compound, space group, system, functional, remark, calculated band gap Eg [eV], expt.
Pb3Sb2O8, C2/m, +1.5% biaxial strain in the (001) plane, HSE06, -, 2.98, -
Ti2Cr, I4/mmm, "biaxial ε∥ = -3%, (001) plane", r2SCAN, -, 0.00, -
Fe3Mn2Pt4Ni3, P2/m, -, HSE06, not the ground state, 0.00, -
La2Au6Al, P-3m1, -, HSE06, -, 0.00, -
SmRuGe, P4/nmm, on the lattice of SmFeGe, r2SCAN, -, 0.00, -
fct iron platinum, -, under 2 GPa, WC, -, 0.00, -
C4H3N3, Pc, -, r²SCAN+D3(BJ), -, 4.56, -
trirutile Ta2VO6, -, "biaxial ε∥ = +2%, (100) plane", PBEsol+DMFT, not the ground state, 2.17, -
BaIrSiO6, P312, +6.75% [0001]/[11-20] shear strain, HSE06, doubtful, 0.94, -
Hf2ZrTiO8, P-42m, "+1% biaxial strain in the (001) plane, other dimensions held", r²SCANh, -, 4.77, -
CsLiTeBr4Cl2, C2, under 2 GPa, evGW0@r²SCAN, -, 4.41, -
C4Cl6, C2/m, -, HSE06+D3(BJ), -, 5.64, -
Ca2FeNi3P4, P-4m2, -, PBEsol, not the ground state, 0.00, -
Hg8SeS3Te4, C2, -, HSE06, -, 0.00, -
Mg2CdH6, Fm-3m, -, LDA (VWN), -, 0.00, -
B1 rubidium fluoride, -, uniaxial [110] strain of -2%, GLLB-SC, -, 11.36, "unstrained RbF (rock salt, Fm-3m): band gap = 10.3 eV (mostly low-temperature values)"